Computed values

Crystal; System; Functional; Remark; Result
thermal ALD, film: NiSi2, starting surface: NiSi2(111), Si-terminated, pulse sequence: Ni(CO)4, SiH3CH3; doses: 10 Pa for 2 s then 100 Pa for 10 s, with 5 s purges; a mean-field microkinetic model on r²SCAN+rVV10//rev-vdW-DF2 (worse than guessing on published processes); "this model missed its lab check; growth from the precursor alone may be false; the model has no sink for the precursor's carbon, so any that stays limits growth; saturation is unsure, as dense layers rebuild the surface; no growth of NiSi2, with solid SiC favoured; that may be false, as this functional puts deposition too far uphill"; "net growth per cycle of nickel at a deposition temperature of 300 °C 0.0069 atoms/nm²; net growth per cycle of silicon at a deposition temperature of 300 °C 0.014 atoms/nm²"
thermal ALD of NiSi on Ni/Si-terminated NiSi(010) (axes b < a < c) from NiCp2, then SiCl4, then H2; doses: 10 Pa for 2 s then 100 Pa for 10 s then 100 Pa for 10 s, with 5 s purges; a mean-field microkinetic model on RPBE//rev-vdW-DF2 (worse than guessing on published processes); "this model missed its lab check; may include a sideways shift of the top layer, which this method favours; growth from the precursor alone may be false; the model has no sink for the precursor's carbon, so any that stays limits growth; saturation is unsure, as dense layers rebuild the surface; no growth of NiSi; that may be false, as this functional puts deposition too far uphill"; "net growth per cycle of nickel at a deposition temperature of 400 °C 0.023 atoms/nm²; net growth per cycle of silicon at a deposition temperature of 400 °C 0.0090 atoms/nm²"